Simulation summary

CdO4Zn3(230) surface in Pmn21, No. 31 by r2SCAN => surface energy 1.08 J/m2
orthorhombic CrGdO3 by r2SCAN+U+rVV10, without spin-orbit coupling, over all directions => mean electron effective mass 1.27 m_e
Ni2VGa in Fm-3m, interstitial O by r2SCAN => binding energy of one added O atom 1.37 eV, volume that one added O atom takes up 14.4 Å³, change of the cell's net moment with one O atom added 1.94 μB
Bi16Mg7O48Pt(100) surface in Fmmm, No. 69 by r2SCAN => surface energy 1.02 J/m2